Simulation summary

Task: estimate the r²SCAN+rVV10 result for the etch step (*O)SiF3 + H2O(g) → *OH + SiF3(OH)(g) (H2O breaking the last Si-O back bond; once the site has reacted with 3 HF) on bare α-quartz SiO2(0001) closed by siloxane bridges (supercell cross-section 1.44 nm²) (remark: charges from the smooth valence density).
Answer: net atomic charge of the reacting Si in the TS from Bader analysis 3.29 e and net atomic charge of the reacting H in the TS from Bader analysis 0.68 e

Q: What does r²SCAN+rVV10 give for the reaction H(g) + CH3* → CH4(g) (abstraction by a radical) at a surface Si atom on otherwise hydrogen-covered 4H-SiC(11-20) (H bonded to a neighbouring C, A = 1.07 nm² per cell)?
A: The QTAIM (Bader) charge of the reacting Si atom at the transition state is 2.52 e, the QTAIM (Bader) charge of the reacting C atom at the transition state is -0.43 e and the QTAIM (Bader) charge of the reacting H atom at the transition state is -0.08 e.